crystal & space group & case & method & remark & result \\
\hline
Ir(111)-(2×2) with 0.25 ML of O in fcc sites & - & Si atom (bonded to 3 C and Cl) of intact adsorbed SiMe3Cl, coverage 0.98 per nm² & RPBE ΔSCF on r²SCAN+rVV10 geometries & not checked against measurements; at best metastable, as a reacted form is lower & Si 2p3/2 core-level shift relative to Si bonded to 3 C and Cl in gas-phase SiMe3Cl (adsorbate-free surface's work function added) -0.44 eV \\
gaseous OsOCl & - & name: chlorooxoosmium & binary-encounter-Bethe (BEB) theory on Hartree-Fock orbitals with an ωB97M-V threshold & not checked against measurements; Hartree-Fock's electronic state may differ from DFT's & electron-impact ionization rate constant (Maxwellian EEDF, T$_{e}$ = 2 eV) 1.8e-16 m³/s; electron-impact ionization rate constant (Maxwellian EEDF, T$_{e}$ = 3 eV) 1.6e-15 m³/s; electron-impact ionization rate constant (Maxwellian EEDF, T$_{e}$ = 5 eV) 1.1e-14 m³/s; electron-impact ionization rate constant (Maxwellian EEDF, T$_{e}$ = 10 eV) 5.9e-14 m³/s \\
aqueous cleavage of the Si-C bond of Si(OH)3-C2H5 (a cluster model of a low-k film, as made or after a plasma) by OH⁻ & - & 3 further explicit waters, etchant at 1 mol/L, associative path & r²SCAN-D4/SMD//B3LYP-D4 & this method missed its lab check & effective activation Gibbs energy at 25 °C (maximum rise above the lowest preceding minimum, reactants included) 134.7 kJ mol⁻¹; log₁₀(k$_{TST}$/s⁻¹) per bond (25 °C, [etchant] = 1 M) -10.8 \\
cleavage of free IrCl2Br⁺ into IrClBr and Cl with the charge retained on the Cl fragment & - & - & ωB97M-V//ωB97X-D3(BJ) & not checked against measurements; a ground state's spin is unsure & ΔE of dissociation at 0 K 5.80 eV \\
interstitial H in amorphous In-Ga-Zn oxide (In:Ga:Zn = 2:1:1) & - & 171-atom sample no. 8 & HSE06 (relaxed in HSE06) + transition-state theory with r²SCAN prefactors & a learned potential made the glass; the activation energy is too high, to judge by measurements & activation energy E$_{a}$ for diffusion of the defect with charge +1 between 100 and 400 °C 1.60 eV; log10 of the diffusion pre-exponential factor D$_{0}$ in cm²/s, charge state +1, 100 to 400 °C -1.5 \\
α-Al$_{2}$O$_{3}$ & - & complex of a substitutional F impurity at the O site and an Al vacancy, charge -1, spin 1/2, about C1 symmetry, nucleus: O with 3 Al at 1.76 to 1.84 Å, 3.13 Å from the atom with the most spin & DFT-HSE06 & - & ¹⁷O isotropic hyperfine coupling constant -4.40 MHz; ¹⁷O dipolar hyperfine coupling T (A∥ = a$_{iso}$ + 2T) -3.80 MHz; ¹⁷O C$_{Q}$ 2.39 MHz; asymmetry parameter of the electric-field-gradient (EFG) tensor 0.79; atomic spin population (Voronoi partitioning) 0.021 electrons; net s-electron spin within the atom's projector augmented-wave sphere 0.001 electrons \\
reaction C2* → 2 C* on CoAl(110) & - & - & non-spin-polarized r²SCAN+rVV10//rev-vdW-DF2 & the same calculation in rev-vdW-DF2 missed its lab check; these minima needn't be the lowest & intrinsic forward barrier from the minimum immediately before the transition state 0.775 eV; reverse reaction barrier, E$_{b}$,rev, from the minimum reached by downhill relaxation from the TS to the product side 0.562 eV \\
low-cristobalite SiO$_{2}$(101) surface with 4.9 F per 100 Å² & - & etch step (*O)3SiF + COF2(g) → (*O)2SiF2 + *OCOF (COF2 breaking the Si-O back bond), 1.63 nm² cell & r²SCAN+rVV10 & - & newly formed Si–F bond distance in the product state 1.57 angstrom; newly formed O–C bond distance in the product state 1.35 angstrom \\
a-InGaZnO$_{4}$ (cooling rate 3 K/ps) & - & O atom (bonded to 1 In, 1 Ga and 2 Zn; 3.06 Å from the defect) at interstitial H (charge +1; as a hydroxyl; nearest metals In at 2.6 Å, Zn at 2.6 Å, In at 2.6 Å, Ga at 2.7 Å and Zn at 2.9 Å) & DFT-r2SCAN & such values missed their lab check; a learned potential made the glass; includes a lasting rearrangement of the glass & electric quadrupole coupling constant C_Q of the O-17 nucleus 3.07 MHz; EFG tensor asymmetry 0.56 \\
clean W(110) & - & bis(ethylbenzene)molybdenum adsorbed on a full inhibitor layer of acetic acid (bound by AcOH → C2H3O2* + ½ H2; 7.4 per nm²), 1.48 nm² cell & r²SCAN+rVV10 & not checked against measurements & molecular adsorption energy (negative if bound) -0.76 eV \\
O-deficient site (V_O) with added N close to the a-SiO$_{2}$/a-InGaZnO$_{4}$ interface & - & 6.4 Å into the amorphous InGaZnO4 from interface 1 & HISS & one site in one model; a metastable level in HSE06; the glass itself may hold the carrier; includes a wider rearrangement of the stack; an unsure charge correction; the same calculation in HSE06 missed its lab check & E(+4/+3) − E$_{V}$, with E$_{V}$ of amorphous InGaZnO$_{4}$ 2.94 eV; E(+3/+2) − E$_{V}$, with E$_{V}$ of amorphous InGaZnO$_{4}$ 2.87 eV \\
monoclinic ZrO2 & P21/c & F on O's site, in its lowest form at each charge & DFT-HSE06 & the supercell may bias an open shell's anisotropy; not checked against measurements & hydrostatic strain-induced shift in formation energy for charge state q = 0 at ΔV/V = -1.5% 41 meV; hydrostatic strain-induced shift in formation energy for charge state q = 0 at ΔV/V = +1.5% -38 meV; strain-induced shift in formation energy under -2% in-plane biaxial strain on (001), charge state q = 0 48 meV; strain-induced shift in formation energy under +2% in-plane biaxial strain on (001), charge state q = 0 -73 meV; formation energy change ΔE$_{form}$ of the defect in charge state 0 (uniaxial stress ∥ [100], -1% strain) 24 meV; formation energy change ΔE$_{form}$ of the defect in charge state 0 (uniaxial stress ∥ [100], +1% strain) -26 meV \\
gas-phase reaction cyclo[C(CH2CH3)CH2CH2CHCHCH] → cyclo[C(CH2)CH2CH2CHCHCH] + CH3 & - & - & ωB97M-V//PBE0-D3(BJ) & - & ΔH$_{rxn}$ at 298 K 288.4 kJ mol⁻¹ \\
interstitial oxygen in amorphous indium gallium zinc oxide (In:Ga:Zn = 2:1:3) & - & at a site where it rests at charge 0 as a peroxide ion, with O bonded to Ga at 1.91 Å, In at 2.38 Å, and O bonded to Zn at 2.01 Å, Zn at 2.02 Å, Zn at 2.15 Å, Fermi level at the conduction band minimum, against ½O2 & DFT-r2SCAN & a learned potential made the glass; not checked against measurements, and a related check on crystals missed; one site in one model & formation energy in charge state 0 0.79 eV \\
amorphous Ga-Zn oxide (Ga:Zn = 1:5) & - & Zn atom (neighbours O at 1.93, 1.95, 1.97 and 2.07 Å; nearest metal Zn at 2.77 Å; 2.82 Å from the defect) at an O vacancy (charge +1; the missing O was bonded to 1 Ga and 2 Zn; nearest metals Zn at 1.7 Å, Zn at 1.8 Å, Ga at 2.5 Å, Zn at 2.7 Å and Zn at 2.8 Å) & LAK on r²SCAN geometries & a learned potential made the glass; this form is never the stable one in HSE06 & s-channel spin population in the atom's projector augmented-wave sphere -0.004 electrons; p-orbital spin population in the atom's PAW sphere -0.003 electrons; local d spin magnetization in the PAW sphere 0.010 electrons \\
[VO(OH)$_{3}$(H$_{2}$O)]− in water & - & distorted trigonal bipyramidal, doublet & ωB97M-V/SMD//B3LYP-D4 with no outer waters & - & highest occupied molecular orbital (HOMO) energy -8.873 eV; lowest virtual orbital energy ε$_{L}$ (possibly a diffuse state) 0.798 eV; implicit solvation energy -339.2 kJ mol⁻¹; dipole moment relative to the centre of mass 6.25 D \\
gaseous Cu(NH2)2 & - & name: diamidocopper & ωB97M-V//ωB97X-D3(BJ) & not checked against measurements; the double hybrid and the other functionals disagree; spin-contaminated & vertical ionization energy 8.11 eV \\
gas-phase dissociative ionization e⁻ + RhCp(PH3) → Rh(PH3) + Cp⁺ + 2 e⁻ & - & - & PBE0-D3(BJ)//ωB97X-D3(BJ) & not checked against measurements; a ground state's spin is unsure & thermodynamic threshold (T = 0 K) 11.12 eV \\
the reaction NH* + O* → OH* + N* on Al/Ni-terminated NiAl(110) & - & - & rev-vdW-DF2 & - & TS N···H distance (bond cleavage) 1.50 angstrom; length of the forming H-O bond in the transition state 1.17 angstrom; magnitude of the imaginary frequency at the transition state in the rigid-slab approximation 1244 1/cm; net atomic Bader charges summed over the adsorbate in the transition state -2.72 e; zero-point vibrational energy correction to the forward reaction barrier -0.14 eV \\
Se atom adsorbed on the surface of a freestanding 1T-ZrSe$_{2}$ monolayer & - & - & DFT-HSE06 & - & thermodynamically stable charge state with the Fermi level at mid-gap 0.00 e; only stable charge state q 0.00 e \\
vacant O site near the interface of SiO$_{2}$ on 4H-SiC (0001) and (000-1) & - & 5.0 Å into the amorphous SiO2 from interface 1, the Si face, (0001), of 4H-SiC against SiO2, at a site bonded to 2 Si & DFT-r2SCAN & one site in one model; a metastable level in HSE06; the same calculation in HSE06 missed its lab check & +2/+1 trap level above the valence band edge of 4H-SiC 0.03 eV \\
gas-phase dissociation MoMe(CO) → Mo(CO) + CH3 & - & - & B2GP-PLYP-D3(BJ)//ωB97X-D3(BJ) & not checked against measurements & bond dissociation energy at 0 K 2.65 eV \\
fragmentation of adsorbed Al(CH$_{3}$O)I$_{2}$ into AlI$_{2}$ and CH$_{3}$O adspecies on Al-terminated Al$_{3}$Ta(110) & - & - & r²SCAN+rVV10//rev-vdW-DF2 & the same calculation in rev-vdW-DF2 missed its lab check; a stray imaginary mode, so a lower structure may lie near & intrinsic activation energy of the surface step, from the adsorbed reactant 1.02 eV; transition-state energy relative to the gas-phase reactant -2.24 eV \\
hexagonal GaN & - & substitutional Pt impurity at the Ga site, net spin 2 μB at charge -1 and 1 μB at charge -2 & r²SCAN + one-dimensional multiphonon theory with HSE06 coupling & the carrier changes its orbital on the way; one charge would lose its carrier to a band; such values missed their lab check badly, and real capture can be far faster & direct MPE electron capture cross section at room temperature (initial charge -1) 5.2e-22 cm² \\